Simulation summary

## CH2NH2 adsorbed on Ru(10-15)
optB88-vdW//rev-vdW-DF2 results
remark: the same calculation in rev-vdW-DF2 missed its lab check
formation energy (against CH4(g), NH3(g) and H2(g)): -0.29 eV

## atomic Mo adsorbed on Mo(110) precovered with 4.5 CN per nm², 1.12 nm² cell
rev-vdW-DF2 results
remark: this method missed its lab check on clean surfaces
formation energy (against Mo(s)): 0.48 eV
change in adsorption energy from the clean surface (positive if weaker): -0.64 eV